Computed values

| compound | space group | theory | result |
|---|---|---|---|
| orthorhombic Na₂ZnSi₂O₆ | No. 43 | DFT-r2SCAN | ⟨q_Bader⟩(Na) 0.89 e; ⟨q_Bader⟩(Zn) 1.33 e; ⟨q_Bader⟩(Si) 3.32 e; ⟨q_Bader⟩(O) -1.62 e |
| rhombohedral Ca₃MgBr₈ | No. 166 | r²SCAN+rVV10 shifted to the HSE06 gap | n∞ 1.79; high-frequency dielectric constant 3.19; n(589 nm) 1.82; long-wavelength Δn 0.029; birefringence at 589 nm 0.031; reciprocal dispersive power 35 |
| Sr2La4Mg2RuO12 | I4/mmm | DFT-r2SCAN | net magnetization 0.082 T; spin polarization at EF -94 % |
| Ce2NI3 | C2/m | r²SCAN+rVV10 | effective mass of holes in the b direction 6.1 mₑ |